First-principles data

## Cu2HgSiS4 (Pmn21)
HSE06 with spin-orbit coupling results
calculated band gap: 1.64 eV